Computed values

| formula | symmetry | case | method | surface energy [J/m²] |
|---|---|---|---|---|
| Cu8Mg4Ge4Te15Cl | Cm | (100) surface | DFT (PBEsol) | 0.32 |